Computed values

Within r²SCAN, the Os4Y5Ge10(110) surface (space group P4/mbm) is found to have a surface energy γ of 1.33 J m⁻².